Relaxed structures from a DFT study of a free-standing (100) film of 6 cation layers cut from polar orthorhombic (Pca21) ZrO2; polar axis c, with 1 × (3 O replaced by 2 N) on each face per 26 Å² cell

They can include metastable forms, forms that only their symmetry keeps from distorting, and reference structures, such as a clean host or a free molecule. Many lattices were held, and may come from another functional. Learned potentials proposed many of the starting structures, and made any amorphous part.

A film (4 N, 18 O and 12 Zr atoms), relaxed in r2SCAN+rVV10:
34
Lattice="5.0622 0 0 0 5.0847 0 0 0 29.2" pbc="T T F"
O 2.543 0.054 7.02
O 0.034 2.633 7.625
Zr 3.737 1.227 8.163
Zr 1.407 4 8.212
N 2.61 2.607 9.317
N 0.029 0.109 9.377
O 2.579 0.093 9.55
Zr 3.713 3.847 10.606
Zr 1.355 1.175 10.741
O 0.35 2.919 11.242
O 2.607 4.967 11.983
O 2.686 2.424 12.111
O 0.148 0.327 12.389
Zr 1.281 3.66 13.095
Zr 3.623 1.109 13.463
O 4.657 2.93 13.999
O 2.233 4.932 14.509
O 2.233 2.39 14.691
O 4.657 0.388 15.201
Zr 3.623 3.651 15.737
Zr 1.281 1.118 16.105
O 0.147 2.869 16.811
O 2.687 4.967 17.089
O 2.607 2.425 17.217
O 0.352 0.377 17.957
Zr 1.358 3.718 18.459
Zr 3.716 1.307 18.594
O 2.583 2.638 19.65
N 0.033 2.652 19.823
N 2.614 0.067 19.882
Zr 1.412 1.459 20.988
Zr 3.742 3.77 21.036
O 0.041 0.091 21.576
O 2.551 2.596 22.18

A film (4 N, 18 O and 12 Zr atoms), relaxed in r2SCAN+rVV10:
34
Lattice="5.0622 0 0 0 5.0847 0 0 0 29.2" pbc="T T F"
O 2.408 0.14 6.998
O 4.903 2.802 7.887
Zr 3.627 1.216 8.199
Zr 1.406 4.044 8.276
N 2.498 2.557 9.321
O 0.051 0.214 9.386
N 2.61 0.047 9.578
Zr 3.661 3.765 10.606
Zr 1.462 1.184 10.79
O 0.414 3.026 11.218
O 2.717 2.403 12.095
O 2.69 4.936 12.066
O 0.226 0.411 12.444
Zr 1.288 3.678 13.104
Zr 3.654 1.105 13.506
O 4.653 2.977 14.004
O 2.231 4.938 14.559
O 2.243 2.394 14.692
O 4.657 0.418 15.241
Zr 3.627 3.661 15.758
Zr 1.302 1.126 16.13
O 0.169 2.895 16.823
O 2.706 4.975 17.125
O 2.623 2.432 17.233
O 0.371 0.399 17.986
Zr 1.365 3.729 18.479
Zr 3.724 1.312 18.62
O 2.593 2.649 19.668
N 0.041 2.668 19.846
N 2.624 0.078 19.911
Zr 1.419 1.472 21.009
Zr 3.751 3.783 21.061
O 0.047 0.105 21.599
O 2.555 2.608 22.202
